PBE run on (100)-oriented O6Sr2TiZr surface in I4/m, 8.4 Å slab (remark: doubtful: it includes the strain energy of another functional's geometry) finished: specific surface energy = 1.02 J/m2
EAM (force field) run on CoAg2Cu in P4mm, (110) surface, 5.8 Å film finished: specific surface energy = 1.22 J/m2